compound & space group & method & result \\
\hline
C14H16O3S & P-1, No. 2 & r2SCAN+rVV10 & electron effective mass 7.20 electron masses \\
Ca2Rh3P3 & Immm, No. 71 & r2SCAN & states at the Fermi level per eV per atom of its element (Ca 3d) 0.15; states at the Fermi level per eV per atom of its element (Rh 4d) 0.38; states at the Fermi level per eV per atom of its element (P 3p) 0.23 \\